{"compound": "H adatom on the Mo(110) surface with an initial Si areal density of 14.3 nm⁻²", "system": "1.12 nm² cell", "method": "rev-vdW-DF2", "remark": "this method missed its lab check on clean surfaces", "H2(g)-referenced formation energy [eV]": -0.31, "coverage-induced change in adsorption energy from the clean surface (positive if weaker) [eV]": 0.39}
{"compound": "gaseous RhOBr⁻", "system": "quartet, anion of: bromooxorhodium", "method": "ωB97X-D3(BJ)", "zero-point energy correction [eV]": 0.079}
{"compound": "Ge", "system": "substitutional C dopant paired with a F interstitial defect, at the measured lattice, charge -1, atom: C with 4 Ge at 2.08 to 2.13 Å and 1 F at 2.67 Å, part of the defect", "method": "HSE06 ΔSCF on r²SCAN geometries", "remark": "such values missed their lab check; one k-point can split like atoms by about 0.3 eV", "ΔEB(C 1s) relative to C_Ge (q = 0) [eV]": -0.42}
{"compound": "AlN", "system": "N-on-Al antisite defect, charge -2, spin 1, about Cs symmetry, nucleus: Al with 4 N at 1.86 to 1.92 Å, 2.89 Å from the atom with the most spin", "method": "PBEsol on HSE06 geometries", "remark": "the isotropic part lacks core polarization", "a_iso(²⁷Al) [MHz]": 38.0, "²⁷Al anisotropic hyperfine constant b (A∥ = a + 2b) [MHz]": 3.56}